Computed values

Task: estimate the r²SCAN+rVV10 result for the reaction Ta-N + CH3OH → Ta-OCH3 + H-N of one molecule with one Ta-N bond in amorphous Ta3N5 (at one 1.91 Å bond picked for a low product, with the attacked Ta bonded to 6 N, and the leaving N to 3 Ta at angles of 95° and 112° to the bond, in the product) (remark: a learned potential made the glass; other bonds change too; the molecule falls apart with no barrier; the attacked bond doesn't fully break).
Answer: distance from the attacked Ta to the leaving N 2.01 Å, distance from the attacked Ta to the molecule's O 2.19 Å, distance from the molecule's O to the transferred H 2.28 Å and distance from the leaving N to the transferred H 1.02 Å